First-principles data

crystal; symmetry; system; theory; remark; result
Na₂CrF₄ (sodium chromium fluoride); P2₁/c; (010) slab, 4.7 Å film; r²SCAN; -; electron affinity 1.28 eV
AlCu intermetallic; -; (010) film, about 8 Å thick (on the ordered crystal's own axes); HSE; -; work function 4.61 eV
Ca₃Au₄Zn₇ intermetallic; P1̄; neutral Zn vacancy (V_Zn) (next to 4 Au, 4 Ca and 3 Zn), 28-atom cell; r²SCAN; -; "mean outward shift of the defect site's first shell of neighbours -0.013 Å; largest shift of a host atom 0.240 Å"
Ti₂Cu₃Al₃ intermetallic; Pmmm; In substituting for Al (In_Al) (site 2 of 3), 1 in 12; PET-OMat-S (machine-learned potential); -; substitution energy 0.68 eV
LiInSi2O6; C2/c; -; HSE; -; formation energy -2.52 eV per atom
MgCd₃Zn₂S₆ (magnesium cadmium zinc sulfide); P31m; (101̄0) slab, 17.9 Å film; MACE-MPA-0+D3(BJ) (machine-learned potential); -; surface energy 0.49 J/m²
TaRuPt4; F-43m; -; GGA-PBEsol; -; net magnetic moment 0.19 μB per atom
VZnCd₂Ga₃ intermetallic; C2/m; -; HSEsol; -; elastic Debye temperature 338.6 K
Cs₂SnCl₃Br (100); I4mm; 11.0 Å film; GGA-PBEsol; -; electron affinity 2.48 eV
ZnVO₃ (zinc vanadium oxide); Pnma; (100) slab, 5.1 Å film; r²SCAN; -; net magnetic moment 0.20 μB per atom
NbWV₂S₈ (niobium tungsten vanadium sulfide); P3m1; Ta substituting for Nb (Ta_Nb), 1 in 4; vdW-DF-C09; -; "density of states within about 0.4 eV of the Fermi level 0.447 states/eV per atom; spin polarisation near the Fermi level -14.86 %; net spin moment of the cell 6.304 μB; largest spin moment on one atom 0.774 μB"
Rh5AuIn4; P4/mmm; Ag substituting for Rh (next to 8 In and 6 Rh), 1 in 20; N12; doubtful: it includes the strain energy of another functional's geometry; substitution energy 1.18 eV
ScCr5; C2/m; -; GGA-PBEsol; -; volume 12.4 Å³ per atom
AuAgIn intermetallic; I4mm; (110) slab, 6.7 Å film; r²SCAN; -; work function 4.30 eV
Zr2VCo3; P63/mmc; (10-10) surface, 13.0 Å film; r²SCAN; -; "mean distance to the nearest neighbour 2.491 Å; distance between the film's outermost nuclei 11.70 Å; shortest distance between two atoms 2.294 Å"
Fe2Ni3Cu; P4/mmm; -; GAM; -; net magnetic moment 1.21 μB per atom
Sn2PtS6; C2/m; sheet, 2 layers; rev-vdW-DF2; -; electron affinity 5.05 eV
CuGaSn intermetallic; R3̄m; (112̄0) slab, 10.7 Å film; r²SCAN; doubtful; density of states within about 0.2 eV of the Fermi level 0.329 states/eV per atom
Ti₄CoBi₂ intermetallic; C2/c; neutral Co vacancy (V_Co), 28-atom cell, from the pure elements; BEEF-vdW; doubtful: it includes the strain energy of another functional's geometry; formation energy 2.81 eV
CrSbS₃ (001); Pnma; 6.3 Å film; GGA-PBEsol; -; net magnetic moment 0.60 μB per atom
Bi₆Se₄S₂Te₃; Cm; -; vdW-DF2; -; calculated band gap 0.58 eV
Mo4Ni3; Cmmm; Pb substituting for Mo (15-fold site), 1 in 16; optB88-vdW; -; density of states within about 0.4 eV of the Fermi level 1.127 states/eV per atom
Zr3Pd2In; P4/mmm; neutral Pd vacancy, 24-atom cell; HSE; -; density of states within about 0.4 eV of the Fermi level 0.726 states/eV per atom
LaCu₂ intermetallic; I4₁/amd; (100) slab, 11.9 Å film; GGA-PBEsol; -; density of states within about 0.2 eV of the Fermi level 0.606 states/eV per atom
SiAs₂; -; neutral Si vacancy (V_Si) (site 2 of 2) in a sheet, 48-atom cell; LDA; doubtful; calculated widest gap near the Fermi level 0.512 eV
Ti₂WAl intermetallic; Fm3̄m; (110) slab, 8.9 Å film; PET-OMAD-S (machine-learned potential); -; surface energy 2.18 J/m²
Hf₄Ni₄Al₂SbAs; I4̄; -; r²SCAN; -; volume 17.3 Å³ per atom
Sb₂AsS₂; -; neutral S on the Sb site (S_Sb) (3-fold site) in a sheet, 30-atom cell; HSE; -; "calculated widest gap near the Fermi level 1.669 eV; calculated gap between filled and empty levels 0.000 eV"
WMoCrC₃ (tungsten molybdenum chromium carbide); P6̄; Ni substituting for Cr (Ni_Cr), 1 in 6; r²SCAN; -; "lattice constant a 4.940 Å; lattice constant c 2.767 Å; mean distance from the doped site to its 6 nearest neighbours 2.169 Å; change in volume per atom 0.400 %"
Pd₄Bi₄Te₃Se; R3; -; PET-MAD-S 1.6 (machine-learned potential); -; formation energy -0.37 eV per atom
Mg₃Cd₄S₆Se; Cm; Au substituting for Cd (Au_Cd) (site 1 of 4), 1 in 8; HSE; -; substitution energy 2.55 eV
Mg₄Cd₄Se₅Te₃; Pm; In substituting for Mg (In_Mg) (site 2 of 4), 1 in 8; HSE; doubtful: it includes the strain energy of another functional's geometry; substitution energy 2.37 eV